DFT results

Formula  System  Functional  Remark  Valence-band shift ΔEv relative to the undoped crystal, aligned at the host cores [eV]  Spectral weight PKm(k) of the valence band edge state [%]  Percentage contribution of lead to the valence band maximum (VBM) [%]
rhombohedral InGaZnO4 (R3m) with Pb substituting for 25% of the Zn (3.1×10²¹ dopants per cm³)  crystal with separate Ga and Zn layers, neutral dopants in a periodic supercell, undoped r2SCAN lattice parameters, Cs site symmetry, without SOC  HSE06 on r2SCAN geometries  not checked against measurements; the host is distorted throughout the cell  -0.262  68  0.8